Simulation summary

Within rev-vdW-DF2, the decomposition of surface-bound NH3 to surface-bound NH2 and H on Mo(110) with 7.1 coadsorbed F atoms per nm² (slab cell with a surface area of 1.12 nm²) (remark: this method missed its lab check on clean surfaces' barriers; the barrier may be too high, as the path starts above the reactants' lowest state; the layer rearranges into a higher form than its reference, and a lower one may exist) is found to have an activation barrier from the adsorbed reactant of 0.99 eV, a reverse activation barrier from the separately adsorbed products of 1.35 eV and an energy of the transition state less that on the clean surface, both relative to the gas of 0.25 eV.